First-principles data

We ran PBEsol on SiWCN (P3m1) and found that its bulk modulus is 262 GPa.
When Sn4S2TeSe (Pm) is calculated with rVV10, the bulk modulus is 27 GPa.
When Hg$_{2}$Zn$_{3}$CdSe$_{6}$ (P1) is calculated with PBEsol, the bulk modulus is 58 GPa.
When AlYGaSn (Pmmm) is calculated with MACE-MPA-0 (machine-learned potential), the bulk modulus is 64 GPa.
When ordered W$_{0.5}$Mo$_{0.5}$Rh (P4/mmm) is calculated with HSE06, the bulk modulus is 318 GPa.
When MgScIrPt (F$\bar{4}$3m) is calculated with PBEsol, the bulk modulus is 157 GPa.
When Ta$_{3}$Cu (Pm$\bar{3}$n) is calculated with PET-OMAD-S (machine-learned potential), the bulk modulus is 177 GPa.
We ran vdW-DF3-opt1 on KHI$_{2}$ (I4/mcm) and found that its bulk modulus is 14 GPa.
When ordered CdSe$_{0.2}$Te$_{0.8}$ (Imm2) is calculated with Stillinger-Weber (force field), the bulk modulus is 44 GPa.
When RhNiAg4 (Pmmm) is calculated with SevenNet-0 (machine-learned potential), the bulk modulus is 112 GPa.
When rock-salt CsF (Fm$\bar{3}$m) is calculated with PBEsol, the bulk modulus is 26 GPa. Experimentally, it has a bulk modulus of 25 GPa.
When ordered TaTiGe$_{0.5}$Si$_{0.5}$ (P4mm) is calculated with PBEsol, the bulk modulus is 184 GPa.